Formula & Case & Method & Remark & Result \\
\hline
a-InGaZnO$_4$ (cooling rate 270 K/ps) & O atom (bonded to 1 Ga and 3 Zn; 2.86 Å from the defect) at an O vacancy holding two H (charge 0; as two H on metals; the missing O was bonded to 3 Zn; nearest metals Zn at 1.6 Å, Zn at 2.1 Å, Zn at 2.3 Å, Zn at 3.1 Å and In at 3.7 Å) & r²SCAN & such values missed their lab check; a learned potential made the glass & oxygen-17 quadrupolar coupling C_Q -3.12 MHz; η$_Q$ 0.79 \\
amorphous In-Ga-Zn oxide (In:Ga:Zn = 4:2:3) & O atom (bonded to 2 In and 1 Ga; 3.70 Å from the defect) at interstitial H (charge +1; as a hydroxyl; nearest metals Zn at 2.3 Å, In at 2.4 Å, Ga at 2.5 Å, Zn at 2.7 Å and In at 3.0 Å) & HSE06 on r²SCAN geometries & such values missed their lab check; a learned potential made the glass; includes a lasting rearrangement of the glass & oxygen-17 quadrupolar coupling C_Q 6.23 MHz \\
amorphous In-Ga-O with In:Ga = 3:1 & O atom (bonded to 3 In and 1 Ga at 2.10 to 2.20 Å), pristine structure from quench run 4 & r²SCAN with semicore states & such values missed their lab check; a learned potential made the glass & oxygen-17 quadrupolar coupling C_Q 2.31 MHz \\
amorphous In-Ga-Zn-O (In:Ga:Zn = 3:1:2) & O atom (bonded to 2 In and 1 Ga; 3.69 Å from the defect) at an O vacancy (charge +2; the missing O was bonded to 2 In and 2 Zn; nearest metals Zn at 2.1 Å, In at 2.4 Å, In at 2.5 Å, Zn at 2.5 Å and In at 3.2 Å) & LAK on r²SCAN geometries & such values missed their lab check; a learned potential made the glass & oxygen-17 quadrupolar coupling C_Q 5.09 MHz \\
amorphous Ga-Zn-O with Ga:Zn = 5:1 & O atom (bonded to 3 Ga; 2.41 Å from the defect) at an O vacancy (charge +2; the missing O was bonded to 2 Ga and 1 Zn; nearest metals Ga at 2.0 Å, Zn at 2.4 Å, Ga at 2.9 Å, Ga at 3.0 Å and Ga at 3.1 Å) & r²SCAN & such values missed their lab check; a learned potential made the glass; includes a lasting rearrangement of the glass & oxygen-17 quadrupolar coupling C_Q 3.71 MHz; η$_Q$ 0.47 \\
amorphous In-Ga-Zn-O (In:Ga:Zn = 3:2:1) & O atom (bonded to 2 In and 1 Ga; to 2 In, 1 Ga and 1 Zn without the defect; 2.68 Å from the defect) at an O vacancy (charge +2; the missing O was bonded to 2 In and 1 Zn; nearest metals In at 2.3 Å, In at 2.6 Å, Zn at 2.8 Å, Ga at 2.9 Å and Ga at 3.4 Å) & HSE06 on r²SCAN geometries & such values missed their lab check; a learned potential made the glass; the sign means little, as η is near 1 & oxygen-17 quadrupolar coupling C_Q -4.10 MHz \\
amorphous In-Ga-Zn-O (In:Ga:Zn = 1:3:6) & O atom (bonded to 1 In, 1 Ga and 1 Zn; 3.34 Å from the defect) at an O vacancy (charge +2; the missing O was bonded to 1 Ga and 3 Zn; nearest metals Zn at 1.9 Å, Zn at 2.4 Å, Ga at 2.8 Å, Zn at 3.0 Å and Zn at 3.1 Å) & LAK on r²SCAN geometries & such values missed their lab check; a learned potential made the glass & oxygen-17 quadrupolar coupling C_Q 4.74 MHz \\
amorphous In-Zn-O with In:Zn = 1:3 & O atom (bonded to 4 Zn; 3.77 Å from the defect) at interstitial H (charge -1; as a hydroxyl; nearest metals Zn at 2.2 Å, In at 2.4 Å, Zn at 2.5 Å, In at 2.6 Å and Zn at 2.6 Å) & HSE06 on r²SCAN geometries & such values missed their lab check; a learned potential made the glass; it may ionize in a larger cell; metals trap two of the electrons, and in HSE06 such forms are almost never as stable as charge +1; includes a lasting rearrangement of the glass & oxygen-17 quadrupolar coupling C_Q 3.08 MHz \\
amorphous Ga-Zn-O with Ga:Zn = 1:1 & O atom (bonded to 1 Ga and 3 Zn; 3.93 Å from the defect) at interstitial H (charge -1; as a hydroxyl; nearest metals Ga at 2.2 Å, Ga at 2.4 Å, Zn at 2.4 Å, Zn at 2.6 Å and Zn at 2.7 Å) & r²SCAN & such values missed their lab check; a learned potential made the glass; metals trap two of the electrons, and in HSE06 such forms are almost never as stable as charge +1; includes a lasting rearrangement of the glass & oxygen-17 quadrupolar coupling C_Q -1.97 MHz; η$_Q$ 0.49 \\